{"compound": "IrIn3", "space_group": "Pnma", "system": "(010) surface, 8.3 Å film", "method": "HSE06 hybrid DFT", "remark": "doubtful", "work function [eV]": 3.7}
{"compound": "LiPdH", "space_group": "P4/mmm", "system": "(110) surface, 3.9 Å film", "method": "r²SCAN+SOC", "work function [eV]": 4.4}
{"compound": "tetragonal B1 W2", "space_group": "No. 140", "system": "(101) surface plane, 7.2 Å slab", "method": "GGA-PBEsol", "work function [eV]": 4.4}
{"compound": "Ta2NbWC3", "space_group": "R3m", "system": "(11-20) surface, 4.6 Å film", "method": "GGA-PBEsol", "work function [eV]": 4.1}
{"compound": "tetragonal Au5 Pt4", "space_group": "No. 139", "system": "(110) surface plane, 18.1 Å slab", "method": "SG4", "work function [eV]": 5.5}
{"compound": "tetragonal Al3 Mn1", "space_group": "No. 136", "system": "(100) surface plane, 9.3 Å slab", "method": "r2SCAN meta-GGA", "remark": "doubtful", "work function [eV]": 3.8}
{"compound": "NbRhPt3", "system": "(001) film, about 8 Å thick ({110} on the underlying tetragonal axes), with Ta for the outermost Nb", "method": "HSE06 hybrid DFT", "work function [eV]": 5.0}
{"compound": "Sc4AgIn2Ga", "space_group": "R-3m", "system": "(10-10) surface, 5.6 Å film", "method": "GGA-PBEsol", "work function [eV]": 3.7}